Calculated properties

* amorphous InGaZnO4 surface with 6.9 OH groups per nm², band of the bend of OH bonded to Ga and In (the 2nd highest in wavenumber of 3 such; one mode per cell) at the reacting site after the step O-H* + AlMe3 → O-AlMe2* + CH4, supercell cross-section 1.2 nm²: DFT (PBEsol) (remark: such values missed their lab check in r2SCAN+rVV10; one small patch, and a learned potential made the glass; the product may have lower forms) harmonic frequency 795 cm-1
* clean Mo(110), band of the symmetric C-H stretch of CH3 bonded to three Mo (one mode per cell) at the reacting site after the step AlMe2(OiPr) → AlMe(OiPr)* + Me*, supercell cross-section 1.1 nm²: r2SCAN+rVV10 (remark: such values missed their lab check in r2SCAN+rVV10; the product may have lower forms) harmonic frequency 2727 cm-1, anharmonic wavenumber ν̃_anh (Morse approximation) 2584 cm-1, harmonic frequency of the deuterated isotopologue (D replacing H) 1965 cm-1
* HfZrO4 [Pc], Ti on Hf's site next to interstitial H, polar orthorhombic phase, Hf and Zr in alternate (001) planes, charge 0, C1 symmetry, local vibrational mode: the 3rd highest of 3, a bend or wag of H across its bond to O: r2SCAN meta-GGA (remark: may lie within the host's longitudinal optical band) harmonic vibrational frequency 796 cm-1, harmonic wavenumber after ¹⁶O → ¹⁸O isotopic substitution of one oxygen atom 0.97 Å from the defect's hydrogen 793 cm-1
* 2H-tungsten disulfide, N(S)-N(S), 2H polytype, at the measured lattice, charge 0, Cs symmetry, local vibrational mode: the 2nd highest of 8, shared by the defect's N and N: DFT (PBEsol) harmonic vibrational frequency 608 cm-1
* C-type scandium oxide, V(O)-H(i), charge +1, C1 symmetry, local vibrational mode: the 2nd highest of 3: PBEsol at r2SCAN's lattice (remark: the H fills the vacancy) harmonic vibrational frequency 911 cm-1
* zinc-blende indium phosphide [F-43m, no. 216], S(P)-H(i), charge 0, C3v symmetry, local vibrational mode: the 3rd highest of 4 found about its light atoms, 2-fold degenerate, in a phonon gap: PBEsol at r2SCAN's lattice (remark: its lab check passed, but had no case like this; the structure may be metastable in r2SCAN) harmonic mode frequency ω (64-site supercell, Brillouin zone sampled at one point) 247 cm-1
* α-cristobalite SiO2(101) with 4.9 single silanols per nm², band of the torsion of OH bonded to Hf (mixed with the skeletal bend at Hf bonded to Cl and four O; the lower in wavenumber of 2 such; one mode per cell) at the reacting site before the step O-HfCl(OH)2* + H2O → O-Hf(OH)3* + HCl (earlier: HfCl4 binds at O-H and loses Cl as HCl, then H2O replaces the grafted group's Cl with OH, releasing HCl (twice)), 1.6 nm² cell: r2SCAN+rVV10 (remark: such values missed their lab check in r2SCAN+rVV10; less sure, as it couples to atoms that were held) harmonic frequency 315 cm-1, harmonic frequency of the deuterated isotopologue (D replacing H) 281 cm-1
* clean Ru(0001), band of the rock of CH3 bonded to C (the 2nd highest in wavenumber of 5 such; 2 modes per cell) at the reacting site after the step SiH3(NiPr2) → SiH3* + NiPr2*, supercell cross-section 1.0 nm²: DFT (PBEsol) (remark: such values missed their lab check in r2SCAN+rVV10; the product may have lower forms) intensity-weighted ⟨ν̃_harm⟩ 1089 cm-1
* hydroxylated hexagonal La2O3(0001) with 10.0 × 10¹⁴ OH per cm², band of the O-H stretch of weakly hydrogen-bonded OH bonded to two La (one mode per cell) at the reacting site before the step O-H* + HfCl4 → O-HfCl3* + HCl, supercell cross-section 1.2 nm²: DFT (PBEsol) (remark: such values missed their lab check in r2SCAN+rVV10; one of several forms of this termination) harmonic frequency 3680 cm-1
* adsorbate-free Si(001)-(2x1), gain peak (mostly the Ge-H stretch of GeH bonded to three Si) in the infrared difference spectrum (after less before, reacting groups only, field normal to the surface, 20 cm-1 line width) of the step SnH4(g) → SnH3* + H* (at neighbouring atoms of two dimers in one row (bare Ge and bare Ge)), supercell cross-section 2.4 nm²: r2SCAN+rVV10 (remark: the product may have lower forms) harmonic frequency 2056 cm-1
* rock-salt magnesium oxide, B(Mg)-B(Mg), charge +2, Ci symmetry, local vibrational mode: the 3rd highest of 8, shared by the defect's B and B: HSE06 at r2SCAN's lattice (remark: its lab check passed, but had no case like this) harmonic vibrational frequency 1152 cm-1
* HfO2 [Pca21], F on O's site next to interstitial H, charge -2, at a 3-fold site of O, C1 symmetry, local vibrational mode: the highest of 3: RPBE at r2SCAN's lattice harmonic mode frequency ω (96-site supercell, Brillouin zone sampled at one point) 1736 cm-1
* zinc-blende ZnS [F-43m, no. 216], Al(Zn)-Na(Zn), charge 0, Cs symmetry, local vibrational mode: the 3rd highest of 5 found about its light atoms: RPBE at r2SCAN's lattice (remark: the defect has a further local mode, which wasn't calculated) harmonic mode frequency ω (64-site supercell, Brillouin zone sampled at one point) 424 cm-1
* 4H-silicon carbide, B(Si)-B(Si), 4H polytype, charge -1, C1 symmetry, local vibrational mode: the 4th highest of 5, in a phonon gap: r2SCAN meta-GGA (remark: its lab check passed, but had no case like this) harmonic vibrational frequency 675 cm-1, harmonic vibrational wavenumber after ¹¹B → ¹⁰B substitution at both B sites of the defect 682 cm-1
* wurtzite gallium nitride, Al(Ga)-N(i), charge 0, C1 symmetry, local vibrational mode: the 3rd highest of 6, in a phonon gap: PBEsol at r2SCAN's lattice (remark: its lab check passed, but had no case like this) harmonic vibrational frequency 453 cm-1
* β-Si3N4(0001) with 6.0 NH2 and 6.0 NH per nm², loss peak (mostly the antisymmetric N-H stretch of weakly hydrogen-bonded NH2 bonded to Hf and Si) in the infrared difference spectrum (after less before, reacting groups only, field normal to the surface, 20 cm-1 line width) of the step N-HfCl(NH2)2* + NH3 → N-Hf(NH2)3* + HCl (earlier: HfCl4 binds at N-H and loses Cl as HCl, then NH3 replaces the grafted group's Cl with NH2, releasing HCl (twice)), 1.5 nm² cell: r2SCAN+rVV10 (remark: such values missed their lab check in r2SCAN+rVV10; the product may have lower forms) harmonic frequency 3521 cm-1